Task: estimate the r2SCAN result for Ni substitution for Si at the Σ11 (113)[1-10] symmetric tilt GB in fluorite NiSi2 (substituting on the most open Si site, one antisite atom per 0.72 nm²) (remark: not checked against measurements).
Answer: segregation energy relative to a substitutional site in bulk NiSi2 (negative = favorable segregation) 0.38 eV

Task: estimate the r2SCAN result for Si substituting for Ni at the metastable form of the coincidence interface of Si-terminated NiSi2(111) with N-terminated TiN(111) (substituting on the most open Ni site, one antisite atom per 0.88 nm², matched at 7:12 surface cells, rotated by 10.9°, TiN strained by -2.8% and -2.8%) (remark: not checked against measurements; an idealized interface, with no sites tried inside the TiN; the clean interface may be only metastable).
Answer: segregation energy relative to a substitutional site in bulk NiSi2 (negative = favorable segregation) -1.48 eV